Simulation summary

compound & symmetry & system & theory & energy relative to the C222 order with 100% unlike pairs [meV/atom] \\
\hline
ZrAu2K2Te4 & P2 & C222 order with 50% unlike pairs & PBEsol & 94.05 \\